formula & space group & system & method & remark & result \\
\hline
ZnO & I4/mmm & neutral Zn vacancy, under -0.8% of biaxial strain in the (001) plane, 32-atom cell & PW91 & doubtful: the moment doesn't fit the electron count, so bands are partly filled on this k-mesh & net spin magnetic moment per cell 1.877 μB; maximum site-projected spin moment 0.131 μB \\
Ta$_2$O$_5$ (tantala) & Cmmm & nitrogen-on-oxygen substitution (NO) (site 2 of 3), x_N = 3.33% & PBE & - & net spin magnetic moment per cell 1 μB; maximum site-projected spin moment 0.510 μB \\
SiHfO$_4$ & P4/nbm & (100) facet, 5.0 Å thick film & HSE06@PBE & - & calculated minimum vertical band gap 6.500 eV \\
BiInSe2Te & R3m & sheet, 3 layers & optB86b-vdW & - & cleavage energy E$_{cl}$ 0.36 J m-2 \\
Li$_4$NH (lithium nitride hydride) & - & (001) slab, ca. 10 Å thick, outermost lithium exchanged for silver & BLYP & - & electron affinity 3.16 eV \\
HfZrNbN3 & Fmm2 & - & PBEsol & - & a 4.474 Å; lattice constant b 4.475 Å; unit-cell edge length c 13.45 Å; D$_{calc}$ 9.980 g/cm3; average nearest-neighbour interatomic distance 2.208 Å; Hf–neighbour distance averaged over the 6 closest atoms 2.227 Å \\
InGa3Al2P2As4 & P1 & - & HSE06@PBE & - & calculated E$_{gap}$ 1.85 eV \\
In4AlGaSe3S3 & Cm & - & r2SCAN+D3(BJ) & - & m$_h$* (harmonic average over directions) 0.445 m_e \\